First-principles data

Sr$_{2}$AgSn$_{6}$ in Amm2, orthorhombic / r2SCAN / V$_{zz}$(Ag): -4.63 ×10²¹ V/m² / asymmetry parameter of the electric field gradient at Ag: 0.29
Ba$_{2}$MgF$_{6}$ in P2$_{1}$/c, monoclinic / r2SCAN / electron effective mass m*: 0.54 mₑ
Sc$_{8}$P$_{3}$S$_{4}$ in C2/m, monoclinic / r2SCAN / g(E$_{F}$): 0.41 per eV per atom
silinaite (NaLiSi$_{2}$O$_{5}$·2H$_{2}$O) / r2SCAN / average partial charge on sodium by Bader partitioning: 0.90 e / average partial charge on lithium by Bader partitioning: 0.90 e / average partial charge on hydrogen by Bader partitioning: 0.61 e / average partial charge on silicon by Bader partitioning: 3.33 e / average partial charge on oxygen by Bader partitioning: -1.56 e
Ti$_{3}$Cu$_{4}$Ga$_{4}$ in Immm, orthorhombic / r2SCAN / bulk modulus K: 134 GPa
CaSn$_{3}$Br$_{8}$ in R$\bar{3}$m, rhombohedral / r²SCAN+rVV10 / electron effective mass m*: 0.61 mₑ
Sr2CePuN4 in P2/m / HSE06 / calculated band gap: 1.35 eV
C$_{10}$H$_{8}$MnO$_{6}$ in C2/c, monoclinic / r²SCAN+rVV10 / formation energy per atom: -0.54 eV atom⁻¹